Calculated properties

NbCrPbSrO6 (space group F-43m)
functional: HSE06
total magnetic moment per atom: 0.30 μB per atom

Co11Rh (space group Pmm2), at a pressure of 10 GPa
functional: LDA
total magnetic moment per atom: 1.38 μB per atom

CrPCl, isolated sheet, in-plane uniaxial ε = +3%, ⊥ shortest lattice translation
functional: HSEsol
total magnetic moment per atom: 0.67 μB per atom

CrKAs2S7 (space group C2), biaxial ε∥ = +1.6%, (001) plane
functional: PBE
total magnetic moment per atom: 0.27 μB per atom

VTi3O8 (space group Cm)
functional: rev-vdW-DF2+U
total magnetic moment per atom: 0.08 μB per atom

IrCo (space group R-3m)
functional: TPSS
total magnetic moment per atom: 0.76 μB per atom

NiMnCuF6 (space group P4_2nm)
functional: PBE+U
total magnetic moment per atom: 0.00 μB per atom

L21 AlFe2Mn
functional: LDA
remark: not the ground state
total magnetic moment per atom: 0.51 μB per atom
expt.: saturation moment per atom 0.395 μB (L2_1)

GaNi2BiO6 (space group R3)
functional: PBE+U
total magnetic moment per atom: 0.00 μB per atom

CuFe5Se6 (space group R-3), biaxial ε∥ = +1.5%, (0001) plane
functional: r²SCAN
total magnetic moment per atom: 1.28 μB per atom

NiFe3B2 (space group Fmm2), under +3.6% shear between [100] and [010]
functional: PBEsol
total magnetic moment per atom: 0.97 μB per atom

NbRuO4 (space group Cmmm)
functional: PBEsol
total magnetic moment per atom: 0.06 μB per atom

Co3Pt2Ni3 (space group P-4m2)
functional: PW91
total magnetic moment per atom: 1.03 μB per atom

MgCo6Ga6 (space group P6/mmm)
functional: PBE
total magnetic moment per atom: 0.00 μB per atom

layered NiLiO2, ε_biax = +1.6% in the (0001) plane, all other strains zero
functional: PBEsol
total magnetic moment per atom: 0.25 μB per atom

H4MnO2Br2 (space group C2/m)
functional: r²SCAN
remark: not the ground state
total magnetic moment per atom: 0.56 μB per atom

HfTi2VO8 (space group P2)
functional: WC
total magnetic moment per atom: 0.08 μB per atom

zinc-blende FeO (space group F-43m), on the lattice of ZnO
functional: HSE06
total magnetic moment per atom: 2.03 μB per atom

Mn2Pb5BiO10 (space group I4/mmm)
functional: r²SCAN
total magnetic moment per atom: 0.39 μB per atom

ReWS2Se2 (space group P-6m2)
functional: PBE
total magnetic moment per atom: 0.04 μB per atom

Cu5Pd5EuK (space group Cmm2)
functional: PBE
total magnetic moment per atom: 0.58 μB per atom

Mo2NiCsO8 (space group P-3)
functional: PBE+U
total magnetic moment per atom: 0.08 μB per atom

VMnAsP (space group P3m1), at a pressure of 1.5 GPa
functional: optB86b-vdW
total magnetic moment per atom: 0.38 μB per atom

LiCo2O4 (space group Imma)
functional: HSE03
total magnetic moment per atom: 0.00 μB per atom